{"formula": "Nb2WB6", "sg": "R-3m, No. 166", "xc": "RPA@r2SCAN", "formation energy per atom [eV per atom]": -0.51}
{"formula": "TiPd2", "case": "(001) film, about 9 Å thick", "xc": "optB88-vdW", "electronic density of states near the Fermi level (within about 0.2 eV) [states/eV per atom]": 0.977}
{"formula": "Zr4CuAu3In4", "sg": "P-43m", "xc": "DFT (PBEsol)", "reflectance at 589 nm [%]": 54.43, "refractive index at a wavelength of 589 nm": 4.514, "589 nm extinction coefficient": 3.037, "refractive index at a wavelength of 193 nm": 1.296, "193 nm extinction coefficient": 2.427}
{"formula": "Cs2PbCl2Br2", "sg": "I4/mmm, No. 139", "xc": "DFT (r2SCAN)", "calculated minimum vertical band gap [eV]": 2.939}
{"formula": "MgPb2S2Se (11-20)", "sg": "P3m1, No. 156", "case": "film 4.1 angstroms in thickness", "xc": "WC", "calculated Eg [eV]": 2.24}
{"formula": "CoPdNi4", "sg": "P3m1", "xc": "DFT (PBEsol)", "atomic volume [Å³ per atom]": 11.2}
{"formula": "Pb4SSe2Te", "sg": "P2/m, No. 10", "case": "I dopant on a Te site (I_Te), sublattice concentration 1/4", "xc": "AM05", "remark": "doubtful: it includes the strain energy of another functional's geometry", "substitutional energy [eV]": 0.24}
{"formula": "MgCdZn4O6", "sg": "C2/m, No. 12", "xc": "WC", "direction-averaged hole mass mh (harmonic mean) [m₀]": 0.997}